Calculated properties

Task: estimate the DFT-r2SCAN result for a Zn atom (bonded to 5 O; 2.80 Å from the defect) at interstitial H (charge +1; as a hydroxyl; nearest metals Ga at 2.4 Å, Zn at 2.5 Å, Zn at 2.7 Å, Zn at 2.8 Å and Ga at 2.9 Å) in a-InGaZnO<sub>4</sub> (remark: not checked against measurements; a learned potential made the glass; includes a lasting rearrangement of the glass; without the cell's charged background, about 0.2 eV higher per unit of positive charge; with the core hole its sign may differ).
Answer: Zn 1s binding energy shift in the initial-state approximation, relative to the Zn mean in the pristine film 0.13 eV and initial-state contribution to the Zn 1s binding energy shift, referenced to the same atom with no defect present 0.05 eV